{"compound": "C12H18Cd2Cl4N6Te2", "space_group": "#2", "method": "r2SCAN+D3(BJ)", "remark": "doubtful", "m_e* [m_e]": 4.98}
{"compound": "Ti2RuNiP2", "space_group": "#122", "method": "r²SCAN", "m_e* [m_e]": 1.14}